Computed values

DFT (r2SCAN) run on Zr3RhPd2Al3 (P-62m, hexagonal) finished: volume per atom = 18 Å³/atom
DFT (r2SCAN) run on TaMoSiC3 (P3m1), Ge substituting for C (next to 3 Mo and 1 Ta), 1 in 12 finished: substitution energy E_sub = 0.8 eV
DFT (PBEsol) run on Pt4Ni (I4/m), (110) surface, 4.3 Å film finished: total magnetic moment per atom = 0.0 μB per atom
DFT (PBEsol) run on D022 vanadium trialuminide, Re_V, 1/9 substitution finished: substitution energy E_sub = 0.6 eV
DFT (LDA) run on Ag6NiRh2Au3 (Cmmm, orthorhombic) (remark: doubtful: it includes the strain energy of another functional's geometry) finished: mixing enthalpy with respect to P4/mmm Ag2NiAu and P4/mmm Ag2RhAu = 11.60 meV/atom
vdW-DF-C09 run on CaRh3GaGe (P-6m2, hexagonal) finished: average DOS within approximately ±0.4 eV of the Fermi level = 0.492 states/eV per atom
r2SCAN+D4 run on ordered Cd0.6Hg0.4Te (Cm, monoclinic), neutral V_Cd (site 2 of 3), 30-atom host supercell, chemical potentials taken from the elemental phases (remark: doubtful: it includes the strain energy of another functional's geometry) finished: E_f = 2.6 eV
r2SCAN+SOC run on Ba3Sr2In4 (P-3m1), K substituting for Sr, 1 in 8 (remark: doubtful: it includes the strain energy of another functional's geometry) finished: substitution energy E_sub = 0.9 eV
HSE06+D3(BJ) run on VSn4S5Se5 (P3m1, trigonal), neutral Li_i, supercell size: 45 atoms finished: average DOS within approximately ±0.4 eV of the Fermi level = 0.143 states/eV per atom, DOS spin polarization near EF = 30.93 %
MS1 run on CrAl7 (Fm-3m), neutral Cr-on-Al antisite (next to 12 Al), 32-atom cell, Al-rich (remark: doubtful: it includes the strain energy of another functional's geometry) finished: E_f = -0.2 eV
DFT (r2SCAN) run on V2CGe(11-20) surface (R3m, rhombohedral), slab thickness = 7.4 Å (remark: doubtful: the cells may be in different spin or electronic states, so their differences needn't come from the stated change) finished: surface energy = 2.4 J/m²
hybrid DFT (HSE06) run on LuSi2NbO8 (I-4, tetragonal), neutral V_Si (site 2 of 2), supercell size: 48 atoms finished: computed HOMO-LUMO gap = 2.482 eV, net μ_spin per cell = 4 μB, maximum site-projected spin moment = 0.793 μB
HSE06+D3(BJ) run on TaW2S4Se2 (Cm), sheet, 1 layer (remark: doubtful: it includes the strain energy of another functional's geometry) finished: ΔEf = -0.8 eV atom⁻¹
DFT (PBEsol) run on EuCoO3 perovskite(100) surface, slab thickness = 10.6 Å (remark: doubtful) finished: WF = 5.1 eV
hybrid DFT (HSE06) run on Sr2TiRuO6 (Fm-3m, cubic) finished: maximum site-projected spin moment = 1.506 μB
PBEsol+D3 run on CaB2O4 (calcium metaborate) (P1, triclinic), neutral V_B (3-fold site), supercell size: 28 atoms finished: computed HOMO-LUMO gap = 1.001 eV
rev-vdW-DF2 run on NbSnS4 (C2/m), sheet, 2 layers finished: average DOS within approximately ±0.2 eV of the Fermi level = 0.443 states/eV per atom
DFT (PBEsol) run on UCoGe(010) surface (Pnma, orthorhombic), slab thickness = 4.3 Å finished: average DOS within approximately ±0.2 eV of the Fermi level = 1.448 states/eV per atom, DOS spin polarization near EF = 25.99 %, maximum site-projected spin moment = 0.496 μB
optB88-vdW run on Nb3V8Ru (R3m, rhombohedral) finished: average DOS within approximately ±0.4 eV of the Fermi level = 0.981 states/eV per atom
N12 run on ZrS2 (R-3m), sheet, 2 layers finished: me* = 0.52 m0
DFT (r2SCAN) run on Rb2K2Cd2SnSi (Amm2) finished: mass per unit volume = 3.436 g/cm^3, average distance from each atom to its closest neighbor = 3.151 Å, cell parameter a = 6.515 Å, b lattice parameter = 10.97 Å, unit cell dimension c = 8.396 Å, average bond length from Sn to its 2 closest atoms = 2.774 Å
MS2 run on CaAg2S2 (P-3m1, trigonal) finished: orientationally averaged effective hole mass (harmonic average) = 0.457 m0
DFT (r2SCAN) run on Ti5Ni4P4 (P-1, triclinic), neutral V_Ti (4-fold site), supercell size: 26 atoms finished: average DOS within approximately ±0.4 eV of the Fermi level = 0.702 states/eV per atom
MS-B86bl run on Hf2ZrNi3Ga3 (Amm2, orthorhombic) (remark: doubtful: it includes the strain energy of another functional's geometry) finished: ΔEf = -0.7 eV atom⁻¹
vdW-DF-C09 run on Ti2CrCo (Fm-3m, cubic) (remark: doubtful: it includes the strain energy of another functional's geometry) finished: ΔEf = -0.2 eV atom⁻¹
r2SCAN+SOC run on NiAgCu2In2 (P3m1, trigonal), Cd_Ag, 1/6 substitution finished: average DOS within approximately ±0.4 eV of the Fermi level = 0.323 states/eV per atom
DFT (r2SCAN) run on AgCu2(11-20) surface (P-3m1, trigonal), slab thickness = 6.7 Å (remark: doubtful: the k-mesh, or the interpolation on it, may be too coarse) finished: average DOS within approximately ±0.2 eV of the Fermi level = 0.248 states/eV per atom
hybrid DFT (HSE06) run on ordered In0.4Al0.6P(11-20) surface (R3m, rhombohedral), slab thickness = 4.0 Å finished: computed minimum vertical band gap = 2.944 eV
DFT (PBEsol) run on K2NaMnCl6 (I4/m, tetragonal), Sr_K, 1/6 substitution finished: net μ_spin per cell = 13 μB, maximum site-projected spin moment = 4.075 μB
TM run on Ba3MoO6 (R-3, rhombohedral) finished: computed largest energy gap near the Fermi level = 2.489 eV, computed HOMO-LUMO gap = 2.489 eV
BEEF-vdW run on La3PAs2(010) surface (Immm, orthorhombic), slab thickness = 12.1 Å (remark: doubtful: the gap is so narrow that the bands may be crossed or inverted) finished: computed E_gap = 0.0 eV
HSE06+D3 run on Mo2S3Se (Pmc21), sheet, 2 layers finished: average distance from each atom to its closest neighbor = 2.400 Å, distance between the outermost atomic planes = 9.632 Å, mean interlayer spacing ⟨d⟩ = 6.381 Å